Computed values

| compound | symmetry | method | net magnetic moment μ [μ_B/atom] |
|---|---|---|---|
| Ir5B2P | I4/mcm | DFT (r2SCAN) | 0.00 |
| (NH4)3NaSn4F12 | P1 | DFT (r2SCAN) | 0.00 |